Calculated properties

AgCu5O3 [#164], temperature: 300
functional: Boltzmann equation in PET-MAD, on a structure that the potential relaxed and DFT didn't
average κL at room temperature (MLIP, BTE): 1.71 W m⁻¹ K⁻¹
highest principal lattice thermal conductivity at room temperature from the Peierls–Boltzmann equation with a machine-learned force field: 1.96 W m⁻¹ K⁻¹
min. principal κL (300 K, BTE, MLIP): 1.58 W m⁻¹ K⁻¹
max-to-min anisotropy ratio of the phonon thermal conductivity at room temperature from BTE calculations with a machine-learned force field: 1.24
average lattice thermal conductivity without isotope scattering at room temperature from the Boltzmann transport equation with a machine-learned interatomic potential: 1.74 W m⁻¹ K⁻¹
mean ratio of phonon linewidth to phonon frequency at room temperature from the Boltzmann equation with MLIP force constants: 3.54 %

VO2F [#9]
functional: DFT (r2SCAN)
low-frequency dielectric constant: 24.3

rhombohedral YOF, element: F
functional: an NMR calculation (GIPAW in PBEsol)
maximum ¹⁹F shielding span: 80 ppm

Sr3HgHf2ZrTiO12 [#1], temperature: 300
functional: Boltzmann equation in PET-MAD, on a structure that the potential relaxed and DFT didn't
relative coherence contribution to the lattice thermal conductivity at room temperature (BTE, machine-learned potential): 44.56 %
four-phonon scattering fraction for heat-carrying phonons at room temperature (BTE, MLIP): 11.2 %
κ-weighted median phonon MFP (MLIP, BTE, 300 K): 2.0 nm
BTE-calculated a-axis lattice thermal conductivity κL at room temperature using a machine learning potential (MLP): 1.56 W m⁻¹ K⁻¹
κ_lat along the b axis at room temperature from the phonon Boltzmann equation with a machine-learned potential: 1.57 W m⁻¹ K⁻¹
c-axis lattice thermal conductivity at room temperature from the Boltzmann transport equation with a machine-learned potential: 1.60 W m⁻¹ K⁻¹

BaSn2TeSe2 [#164]
functional: r2SCAN+rVV10
magnetic moment per atom: 0.00 μ_B/atom

MgSnF6 [#148]
functional: DFT (r2SCAN)
cell volume per atom: 13.4 Å^3/atom

Sc8Zn3B12 [#44]
functional: DFT (r2SCAN)
mass density: 4.23 g/cm3
decomposition energy ΔEd (compound minus competing phases): 43 meV/atom
atomization energy per atom: 5.58 eV per atom
density of states at the Fermi level: 0.30 per eV per atom

Ca2MoRe2O12 [#15], (110) face
functional: DFT (r2SCAN)
surface formation energy: 0.30 J/m^2

PbAl2O4 [#40], temperature: 300
functional: Boltzmann equation in PET-MAD, on a structure that the potential relaxed and DFT didn't
average κL at room temperature (MLIP, BTE): 2.38 W m⁻¹ K⁻¹
highest principal lattice thermal conductivity at room temperature from the Peierls–Boltzmann equation with a machine-learned force field: 3.13 W m⁻¹ K⁻¹
min. principal κL (300 K, BTE, MLIP): 1.99 W m⁻¹ K⁻¹
max-to-min anisotropy ratio of the phonon thermal conductivity at room temperature from BTE calculations with a machine-learned force field: 1.58
average lattice thermal conductivity without isotope scattering at room temperature from the Boltzmann transport equation with a machine-learned interatomic potential: 2.39 W m⁻¹ K⁻¹
mean ratio of phonon linewidth to phonon frequency at room temperature from the Boltzmann equation with MLIP force constants: 2.82 %

Sc3Ni2AuSiSb2 [P3m1]
functional: DFT (r2SCAN)
cell volume per atom: 19.0 Å^3/atom

Hf4O5N2 [I4cm]
functional: DFT (r2SCAN)
shear modulus: 125 GPa
E: 319 GPa

Sr7LaBi6Br2 [#225]
functional: r2SCAN+rVV10
magnetic moment per atom: 0.00 μ_B/atom

LaBiAl2O6 [#146]
functional: DFT (r2SCAN)
shear modulus: 109 GPa
E: 271 GPa

Ca12N [#164]
functional: DFT (r2SCAN)
electrical resistivity due to phonon scattering at room temperature in the direction of highest conductivity, calculated with r²SCAN: 16.13 μΩ cm
ratio of the largest to the smallest principal resistivity calculated with r2SCAN: 7.31
r2SCAN electron-phonon resistivity at 77 K in the Ziman approximation: 3.92 μΩ cm
temperature coefficient of the phonon-limited resistivity at room temperature in r2SCAN: 0.356 % per K
Drude relaxation time at room temperature (r2SCAN): 32.0 fs
Drude plasma frequency calculated with r2SCAN: 2.60 eV

Ca3ZnAl2Si3 [#189]
functional: DFT (r2SCAN)
shear modulus: 47 GPa
E: 112 GPa

TaMo3 [#123]
functional: DFT (r2SCAN)
compression modulus: 258 GPa

Na2CaMg3Al2S8 [P1]
functional: DFT (r2SCAN)
heat of formation: -1.60 eV per atom

Sc2HOS [#156]
functional: DFT (r2SCAN)
mass density: 3.50 g/cm3
decomposition energy ΔEd (compound minus competing phases): 76 meV/atom

Mg4B6O13 [#217]
functional: DFT (r2SCAN)
cell volume per atom: 9.1 Å^3/atom

LaAgOTe [#129]
functional: an optimally tuned hybrid (PBE-based)
SR exact-exchange weight from optimal tuning: 28.6 %
Wannier spread Ω of the orbital used for tuning: 3.30 Å²

Ga2Se5 [#87]
functional: r2SCANh, of the electrons alone, at long wavelengths
optical anisotropy Δn: 0.563
RI: 2.955

Ge4Mo3N9 [P-6m2]
functional: r2SCAN, for the best-conducting or the mean polarisation
ħω at interband Im ε = 1 (best-conducting or mean polarization): 1.03 eV
lowest plasmon energy ħω_p (highest-conductivity or averaged polarization): 0.75 eV

NaSrMg [P3m1]
functional: DFT (r2SCAN)
compression modulus: 16 GPa

ordered Bi2Te1.5S1.5 [#160]
functional: r2SCAN+rVV10
magnetic moment per atom: 0.00 μ_B/atom